Calculated properties

Within VASP (PBE), Pd on Pd(100), at 390 K and 0.05 ML/s is found to have an energy barrier for adatom migration on a terrace of 0.737 eV, an activation energy for step descent of 0.901 eV, a base-10 logarithm of the areal density of islands in cm⁻² of 12.70, a proportion of seed left uncovered after 1 monolayers of 31.0 % and a fraction of atoms exchanged into the seed layer of 0.0 %.